PtHfSi (space group F-43m), +1.2% equibiaxial strain in (001) / PET-OMat-S (machine-learned potential) / E_strained − E_unstrained: 4.412 meV/atom / mean biaxial stress (tension positive): 3.034 GPa
ZnMg3O4 (space group Pm-3m), -3% equibiaxial strain in (001) / r²SCAN / E_strained − E_unstrained: 20.93 meV/atom / mean biaxial stress (tension positive): -12.29 GPa
ZnO (space group F-43m), -1.5% uniaxial strain along [111] / SCAN / E_strained − E_unstrained: 1.461 meV/atom / uniaxial stress (tension positive): -2.201 GPa
zinc-blende CdSe (space group F-43m), -2.4% uniaxial strain along [001] / MACE-MPA-0 (machine-learned potential) / E_strained − E_unstrained: 0.988 meV/atom / uniaxial stress (tension positive): -0.420 GPa
tetragonal diplatinum silicide, -1% equibiaxial strain in (001) / MACE-MPA-0 (machine-learned potential) (remark: doubtful) / E_strained − E_unstrained: 1.805 meV/atom / mean biaxial stress (tension positive): -1.790 GPa
B2NP (space group Amm2), -3% [100] uniaxial strain / DFT-LDA / E_strained − E_unstrained: 13.73 meV/atom / uniaxial stress (tension positive): -12.59 GPa
B11 AgZr, under uniaxial strain of +3.6% in the [110] direction, other dimensions fixed / MEAM (force field) / E_strained − E_unstrained: 13.66 meV/atom / uniaxial stress (tension positive): 5.801 GPa
Hf2Ge (space group I4/mcm), -1.2% biaxial strain in the (001) plane / r²SCAN / E_strained − E_unstrained: 5.499 meV/atom / mean biaxial stress (tension positive): -3.898 GPa
B2 CoAl (space group Pm-3m), +1.6% biaxial strain in the (001) plane, other dimensions held / EAM (force field) / E_strained − E_unstrained: 5.000 meV/atom / mean biaxial stress (tension positive): 3.531 GPa
KTaO3 (space group Pm-3m), +1.2% biaxial strain in the (001) plane / GGA-PBEsol / E_strained − E_unstrained: 5.320 meV/atom / mean biaxial stress (tension positive): 5.653 GPa
AlBN2 (space group R3m), +0.8% equibiaxial strain in (0001) / optB88-vdW / E_strained − E_unstrained: 1.805 meV/atom / mean biaxial stress (tension positive): 4.298 GPa
zinc-blende aluminum arsenide, -1.6% [001] uniaxial strain / PET-OMAD-S (machine-learned potential) / E_strained − E_unstrained: 1.128 meV/atom / uniaxial stress (tension positive): -0.984 GPa